Simulation summary

MACE-MPA-0 (machine-learned potential) run on hexagonal Ni6As2P (P-6) finished: transverse speed of sound in a polycrystal = 1.692 km/s, elastic Debye temperature = 248.9 K
PET-OMat-S (machine-learned potential) run on Lu2VAsO8 (I-4m2) finished: transverse speed of sound in a polycrystal = 2.990 km/s, elastic Debye temperature = 424.3 K